Simulation summary

[RPBE//r2SCAN+rVV10] α-cristobalite SiO2(101) terminated by 4.9 non-geminal single silanol groups per nm², reaction O-SiHCl2* + NH3 → O-SiHCl(NH2)* + HCl (co-reactant's ligand exchange; following O-H* + SiHCl3 → O-SiHCl2* + HCl; the grafted Si is bonded to one O of the surface), 1.63 nm² surface cell (remark: r2SCAN+rVV10 missed its lab check on barriers): energy barrier from a local minimum to a saddle point, largest along the path = 0.67 eV, apparent barrier referenced to separated reactants = 0.36 eV, E_rev‡, largest minimum-to-saddle rise = 0.21 eV